{"compound": "ZrMoN2", "space_group": "R-3m", "system": "+1.5% biaxial strain in the (10-10) plane", "method": "r²SCAN", "density of states within about 0.2 eV of the Fermi level [states/eV per atom]": 0.523, "mean Fermi velocity [10⁵ m/s]": 4.776}
{"compound": "D023 hafnium trialuminide", "method": "GGA-PBEsol", "density of states within about 0.2 eV of the Fermi level [states/eV per atom]": 0.286}
{"compound": "CoAgCu2", "space_group": "Pmm2", "system": "+1.6% [001] uniaxial strain, lateral dimensions fixed", "method": "DFT-LDA", "density of states within about 0.2 eV of the Fermi level [states/eV per atom]": 0.897, "mean Fermi velocity [10⁵ m/s]": 2.902, "spin polarisation near the Fermi level [%]": -60.60, "largest spin moment on one atom [μB]": 1.460}
{"compound": "ScPb2AsS6", "space_group": "Fm-3m", "method": "GGA-PBEsol", "density of states within about 0.2 eV of the Fermi level [states/eV per atom]": 0.551}
{"compound": "TaNbAl6", "space_group": "P4/mmm", "method": "PBEsol+SOC", "density of states within about 0.2 eV of the Fermi level [states/eV per atom]": 0.131}
{"compound": "HfTiMo2C4", "space_group": "C2/m", "system": "-2% [010] uniaxial strain", "method": "vdW-DF2", "density of states within about 0.2 eV of the Fermi level [states/eV per atom]": 0.300}
{"compound": "Be", "space_group": "P63/mmc", "system": "+0.8% biaxial strain in the (0001) plane", "method": "optB86b-vdW", "density of states within about 0.2 eV of the Fermi level [states/eV per atom]": 0.069, "energy relative to the unstrained cell [meV/atom]": 1.013, "mean in-plane stress, positive in tension [GPa]": 2.535}
{"compound": "ZrN (zirconium nitride)", "space_group": "Fm-3m", "system": "in the TiN lattice", "method": "PBEsol+SOC", "density of states within about 0.2 eV of the Fermi level [states/eV per atom]": 0.256, "mean Fermi velocity [10⁵ m/s]": 12.31}
{"compound": "LiLu2ZnIn2", "space_group": "P-6m2", "method": "GGA-PBE", "density of states within about 0.2 eV of the Fermi level [states/eV per atom]": 0.766}
{"compound": "TiTaW2Mo4", "space_group": "R-3m", "system": "+1% biaxial strain in the (0001) plane", "method": "GGA-PBEsol", "density of states within about 0.2 eV of the Fermi level [states/eV per atom]": 0.621, "energy relative to the unstrained cell [meV/atom]": 3.414, "mean in-plane stress, positive in tension [GPa]": 3.683}
{"compound": "Mo (molybdenum)", "space_group": "Im-3m", "system": "biaxially strained by +0.8% in the (001) plane", "method": "GGA-PBEsol", "density of states within about 0.2 eV of the Fermi level [states/eV per atom]": 0.622, "mean Fermi velocity [10⁵ m/s]": 7.907, "energy relative to the unstrained cell [meV/atom]": 3.446, "mean in-plane stress, positive in tension [GPa]": 4.394}
{"compound": "Pd (palladium)", "space_group": "I4/mmm", "method": "GGA-PBEsol", "density of states within about 0.2 eV of the Fermi level [states/eV per atom]": 1.499, "mean Fermi velocity [10⁵ m/s]": 4.239, "energy relative to the hcp structure [meV/atom]": 13.58}
{"compound": "In2GaAuSb4", "space_group": "R3m", "method": "GGA-PBE", "density of states within about 0.2 eV of the Fermi level [states/eV per atom]": 0.470}
{"compound": "SrRuO3 (SRO)", "space_group": "I4/mcm", "system": "biaxially strained by +1.6% in the (001) plane", "method": "DFT-LDA", "density of states within about 0.2 eV of the Fermi level [states/eV per atom]": 0.791, "spin polarisation near the Fermi level [%]": -15.38, "largest spin moment on one atom [μB]": 0.662, "measured": "unstrained SrRuO3 (perovskite, Pnma): ordered moment = 1.4 μB (for Ru, neutron diffraction)"}
{"compound": "CuAl2 (copper dialuminide)", "space_group": "Cmmm", "method": "rev-vdW-DF2", "density of states within about 0.2 eV of the Fermi level [states/eV per atom]": 0.348}
{"compound": "ZrRu2Nb2N5", "space_group": "Imm2", "system": "at 15 GPa", "method": "r²SCAN", "density of states within about 0.2 eV of the Fermi level [states/eV per atom]": 0.424}
{"compound": "SnCd3Se2Te2", "space_group": "Pm", "method": "GGA-PBEsol", "density of states within about 0.2 eV of the Fermi level [states/eV per atom]": 0.265}
{"compound": "Sr2CuO3 (distrontium cuprate)", "space_group": "Immm", "system": "+1.5% [010] uniaxial strain, lateral dimensions fixed", "method": "revTPSS", "density of states within about 0.2 eV of the Fermi level [states/eV per atom]": 0.118}
{"compound": "Zn2Sn2C3", "space_group": "R3m", "method": "LDA (VWN)", "density of states within about 0.2 eV of the Fermi level [states/eV per atom]": 0.146}
{"compound": "CsCl-type ZrCu", "system": "biaxially strained by -0.75% in the (001) plane", "method": "r²SCAN", "density of states within about 0.2 eV of the Fermi level [states/eV per atom]": 1.379, "mean Fermi velocity [10⁵ m/s]": 2.924, "energy relative to the unstrained cell [meV/atom]": 0.169, "mean in-plane stress, positive in tension [GPa]": -0.360}
{"compound": "Ta4BC", "space_group": "I422", "system": "[001]–[100] shear strain: +2.25%", "method": "LAK", "density of states within about 0.2 eV of the Fermi level [states/eV per atom]": 0.413}
{"compound": "PbZnTe2", "space_group": "R-3m", "method": "RPBE", "density of states within about 0.2 eV of the Fermi level [states/eV per atom]": 0.159, "mean Fermi velocity [10⁵ m/s]": 5.556}
{"compound": "Sr2TiTaO6", "space_group": "P4/mmm", "method": "r²SCAN", "density of states within about 0.2 eV of the Fermi level [states/eV per atom]": 0.208}
{"compound": "PdAuSn4Sb4", "space_group": "C222", "system": "+1.2% [010] uniaxial strain", "method": "GGA-PBE", "remark": "doubtful", "density of states within about 0.2 eV of the Fermi level [states/eV per atom]": 0.508, "energy relative to the unstrained cell [meV/atom]": 0.810}